Computed values

Crystal  Symmetry  Case  Method  Remark  Result
rock-salt cadmium telluride  Fm-3m  +1% biaxial strain in the (001) plane  DFT (r2SCAN)  doubtful  total DOS at the Fermi energy 0.403 states/eV per atom
YHfZr3AlN2  P3m1  on the lattice of ScHfZr3AlN2  DFT-PBEsol  -  total DOS at the Fermi energy 0.604 states/eV per atom
NbSiC2  P6_3mc  -  rVV10  -  total DOS at the Fermi energy 0.466 states/eV per atom
VBN2  P-6m2  -  DFT-PBE  not the ground state  total DOS at the Fermi energy 0.372 states/eV per atom; mean Fermi speed 2.892 10⁵ m/s; electron spin polarization in an energy window around EF 62.02 %; maximum site-projected spin moment 1.844 μB